Computed values

At the PET-OMat-S+D3(BJ) (machine-learned potential) level, the In_Sn defect in SnGe5 in #8 (1 in 6) shows a substitutional energy of 0.40 eV.
At the v2-sregTM level, the neutral V_Sr defect in SrMg9Y2 in #166 (48-atom cell) shows a density of electronic states g(E) within roughly 0.4 eV on either side of the Fermi level of 0.842 states/eV per atom.
At the HLE17 level, La2Co2B3C in #1 shows a computed band-gap energy of 0.00 eV.
At the r²SCAN level, Sc3Pd2Ge4 in #12 shows a lattice constant a of 10.55 Å, a b of 4.079 Å and a cell length c of 7.940 Å.
At the HSE level, Li3PrSb2 in #164 shows a density of electronic states g(E) within roughly 0.2 eV on either side of the Fermi level of 0.602 states/eV per atom, a spin polarization P close to the Fermi level of 85.97 % and a maximum local spin moment of 2.232 Bohr magnetons.
According to r²SCAN+rVV10, Cs2VF6 in #225 (remark: doubtful: the run may have ended in a false, metastable or unconverged electronic or spin state) has a computed widest band gap in the vicinity of the Fermi level of 3.929 eV and a computed energy separation between the highest filled and lowest empty states of 0.000 eV.
According to r²SCAN, Ga2AlPAs2 in #44 has an electron effective mass of 0.12 m_e.
According to MS-B86bl, CaMg2Ag4 in I4/mmm has a density of electronic states g(E) within roughly 0.4 eV on either side of the Fermi level of 0.356 states/eV per atom.
According to PET-MAD-S 1.6 (machine-learned potential), the Sn_Sb defect in Hf5Ga2Sb in #69 (1 in 4) has a substitutional energy of 0.62 eV.
According to MGGAC, the S_Te defect (site 4 of 4) in Cd5ZnTe6 in #146 (1 in 12) has a computed widest band gap in the vicinity of the Fermi level of 2.052 eV and a computed energy separation between the highest filled and lowest empty states of 2.052 eV.
According to LDA, the (100) Pd7AlGe2 surface in #139 (6.0 Å film) has a density of electronic states g(E) within roughly 0.2 eV on either side of the Fermi level of 0.419 states/eV per atom.
At the r²SCAN level, a (100)-cut slab of MoFePtNi (about 7 Å thick, with Ru for the outermost Fe) (remark: doubtful) shows a magnetic moment per atom of 0.29 Bohr magnetons per atom.
According to HSE12, the (001) Mn5Ga6 surface in #71 (17.7 Å film) has a magnetic moment per atom of 1.75 Bohr magnetons per atom.
At the r²SCAN level, W2Co3Ni3 in #155 shows a lattice constant a of 6.702 Å, a cell length c of 7.188 Å, a volumetric mass density of 12.84 g/cm^3, an average nearest-neighbor distance of 2.347 Å and an avg. distance from Ni to its 14 NNs of 2.639 Å.
According to GGA-PBEsol, the I_Cl defect in RbNbCl6 in #166 (1 in 24) has a computed widest band gap in the vicinity of the Fermi level of 1.682 eV and a computed energy separation between the highest filled and lowest empty states of 1.682 eV.
At the N12-SX level, the (010) surface of InAl3P2As2 in Cm (8.0 Å film) shows a computed minimum direct band gap of 2.246 eV.
At the PET-OMat-S (machine-learned potential) level, the (010) Ru3Co2Cu surface in #38 (7.9 Å film) shows a specific surface energy of 2.52 J/m².
According to HSE, Au4In3Sb in #25 (remark: doubtful: it relaxed to a cell whose proportions differ from the given one's by over 8%) has a computed band-gap energy of 0.00 eV.
According to HSE, the (11-20) CaMg5As4 surface in #164 (8.6 Å film) has an EA of 3.17 eV.
According to r²SCAN+SOC, the (100) AuAl surface in #62 (9.3 Å film) (remark: doubtful) has a density of electronic states g(E) within roughly 0.2 eV on either side of the Fermi level of 0.278 states/eV per atom.
At the HSE level, the neutral Ga_Zn defect in Sc4RhZnGa2 in #166 (32-atom cell, from the pure elements) (remark: doubtful: it includes the strain energy of another functional's geometry) shows an energy of formation of -0.31 eV.
According to r²SCAN+SOC, the Al_Ge defect (4-fold site) in Ca2Cu4PtGe3 in #21 (1 in 9) has a density of electronic states g(E) within roughly 0.4 eV on either side of the Fermi level of 0.382 states/eV per atom.
At the HISS level, the (101) MgGa2Te4 surface in #121 (16.1 Å film) shows an EA of 4.16 eV.
At the GGA-PBEsol level, the Sb_Se defect in MgCd2SSe2 in #44 (1 in 10) shows a substitutional energy of 2.63 eV.
According to MS-B86bl, the neutral As_Al defect (site 2 of 8) in Al8PAs5Sb2 in #6 (48-atom cell, from the pure elements) (remark: doubtful: it includes the strain energy of another functional's geometry) has an energy of formation of 2.46 eV.
At the mTASK level, Ga4TeSeS2 in #6 (remark: doubtful) shows an electron effective mass of 0.45 m_e.
At the HSE level, In2CrAlO6 in #146 shows a maximum local spin moment of 2.597 Bohr magnetons.
According to LDA, the (11-20) MnIr3 surface in #187 (4.0 Å film) has a work function of 4.97 eV.
At the optB88-vdW level, the Ni_Au defect in TiAu4Zn3 in #123 (1 in 16) shows a density of electronic states g(E) within roughly 0.4 eV on either side of the Fermi level of 0.508 states/eV per atom.
According to vdW-DF-C09, the (110) MoMn2Al surface in #123 (8.3 Å film) has a work function of 4.62 eV.
According to r²SCAN, a neutral Si-on-Ti antisite in TiFeSi in P-62m (27-atom cell) (remark: doubtful) has an avg. 1NN radial relaxation around the defect (+ outward, − inward) of -0.061 Å and a maximum change in position of a host atom of 0.390 Å.
At the WC level, CsSr2BiO5 in #71 shows a mean atomic volume of 17.7 A^3/atom.